DFT results

calcium cadmium fluoride (CaCdF₄) (P4/mmm), +1.6% biaxial strain in the (100) plane; DFT (PBEsol); harmonic mean of the directional hole effective masses 1.957 m₀; total energy per atom referenced to zero strain 2.371 meV/atom; mean in-plane stress (negative in compression) 2.159 GPa
InSc3O6 (Cm); DFT (PBEsol); harmonic mean of the directional hole effective masses 2.598 m₀